cubic Laves phase UIr2; HSE06; D(E) averaged from about 0.4 eV below to about 0.4 eV above E_F: 0.766 states/eV per atom; spin polarization P close to the Fermi level: 11.83 %; largest on-site spin moment: 1.769 μB
TaPt in P4/nmm, No. 129, Ni_{Pt}, substitution level 1/16; r2SCAN+rVV10; D(E) averaged from about 0.4 eV below to about 0.4 eV above E_F: 0.456 states/eV per atom
delta-Al3Ni2 in P-3m1, No. 164, Fe_{Al} (11-fold site), substitution level 1/18; v2-sregTM; D(E) averaged from about 0.4 eV below to about 0.4 eV above E_F: 0.354 states/eV per atom; spin polarization P close to the Fermi level: -6.61 %; M_tot per cell: 3.45 μB; largest on-site spin moment: 2.914 μB
VMo3N4 in P-6m2, No. 187, H_{i}⁰, simulation box of 32 atoms; r2SCAN; D(E) averaged from about 0.4 eV below to about 0.4 eV above E_F: 0.363 states/eV per atom